Simulation summary

When Mg on Si's site next to interstitial H in 4H-SiC (space group P63mc) (4H polytype, charge +1, spin 1, on the quasi-cubic site of Si, about Cs symmetry, nucleus: Si with 4 C at 1.85 to 1.90 Å, 3.74 Å from the atom with the most spin) is calculated with DD-PBE0 on HSE06 geometries (remark: the isotropic part lacks core polarization), the isotropic ²⁹Si hyperfine coupling a is 9.31 MHz and the axial ²⁹Si hyperfine coupling b (A∥ = a + 2b) is 0.16 MHz.